Calculated properties

We ran transition-state theory on HSE06-D3(BJ)//r2SCAN+rVV10 on the reaction O-H* + CrCp2 → O-Cr(C5H5)* + CpH (first ligand exchange) on α-cristobalite SiO$_{2}$(101) terminated by 4.9 non-geminal single silanol groups per nm² (surface supercell of 1.63 nm²) (remark: r2SCAN+rVV10 missed its lab check on barriers; a spin crossing wasn't calculated) and found that its common logarithm of the rate constant in s⁻¹ for the adsorbed reactant to cross the barrier at 100 °C is -3.6, its common logarithm of the rate constant in s⁻¹ for the adsorbed reactant to cross the barrier at 200 °C is -0.2, its common logarithm of the rate constant in s⁻¹ for the adsorbed reactant to cross the barrier at 300 °C is 2.0 and its common logarithm of the rate constant in s⁻¹ for the adsorbed reactant to cross the barrier at 400 °C is 3.5.

When the reaction N-Zr(NH2)(NMe2)2* + NH3 → N-Zr(NH2)2(NMe2)* + HNMe2 (co-reactant's ligand exchange; following N-H* + Zr(NMe2)4 → N-Zr(NMe2)3* + HNMe2 and then N-Zr(NMe2)3* + NH3 → N-Zr(NH2)(NMe2)2* + HNMe2; the grafted Zr is bonded to one NH and one NH2 of the surface) on β-Si$_{3}$N$_{4}$(0001) functionalized with 6.0 NH$_{2}$ and 6.0 NH per square nanometer (simulation cell of area 1.50 nm²) is calculated with transition-state theory on HSE06-D3(BJ)//r2SCAN+rVV10 with a CCSD(T) cluster correction (remark: r2SCAN+rVV10 missed its lab check on barriers; the products lie above the transition state), the lg(k/s⁻¹) for passage over the barrier from the adsorbed state at 300 °C is 5.8 and the lg(k/s⁻¹) for passage over the barrier from the adsorbed state at 400 °C is 6.9.

When the reaction F* + H* → HF(g) (recombinative desorption) at facing atoms of two dimer rows (Ge-F and Ge-H) on otherwise H-covered Ge(001)-2×1 (2.56 nm² cell) is calculated with transition-state theory on HSE06-D3(BJ)//r2SCAN+rVV10 (remark: r2SCAN+rVV10 missed its lab check on barriers; a state with two lone dangling bonds may have a lower, spin-polarized form), the lg(k/s⁻¹) at 300 °C is -5.8, the lg(k/s⁻¹) at 400 °C is -2.9 and the lg(k/s⁻¹) at 500 °C is -0.8.